First-principles data

compound & space group & functional & result \\
\hline
SnGeS2 & P21/c & r²SCAN+rVV10 & formation energy -0.40 eV/atom \\
K$_{2}$IrO$_{3}$ & Immm, #71 & DFT-HSE06 & calculated band gap 0.00 eV \\